Q: What does LDA give for the (221) face of orthorhombic Pd<sub>4</sub>SrNa (space group Cmmm, #65)?
A: The surface energy is 1.25 J/m2.

Q: What does VASP (PBEsol with hybrid band edges) give for BP with 10^18.43 beryllium dopant atoms per cubic centimetre, synthesized at 1100 °C with the anion share set to 0.5?
A: The log10 of the holes per cm³ is 18.16, the log10 of the solubility per cm³ is 18.90 and the supersaturation is -0.250 eV.

Q: What does r2SCAN give for Ba2PdAu (space group P21/m)?
A: The volume is 32.3 Å³/atom.

Task: estimate the r2SCAN result for monoclinic NiCo<sub>2</sub>Ta (space group C2/m, #12).
Answer: largest atomic moment 1.07 μB, magnetisation 0.32 T, size of the spin polarisation at Fermi level 24 % and lead of parallel spins over the best other order 16 meV per magnetic atom